Simulation summary

Q: What does EAM (force field) give for Ti2W2Cu3 (P3m1)?
A: The lowest optical phonon frequency at Γ (imaginary shown as negative) is 92.28 1/cm.